[one-shot HSE06 on r2SCAN+rVV10 orbitals and geometries] M-phase (P21/c) ZrO2 (-111) film with 6 layers of metal ions and vacuum on both sides, 2 H2O adsorbed per face, 2 Al for Zr and 1 O vacancy per 44 Å² cell, dopants in the outermost cation layer (remark: not checked against measurements; includes a lasting rearrangement of the host): solution energy relative to corundum and monoclinic ZrO2 = 0.363 eV per Al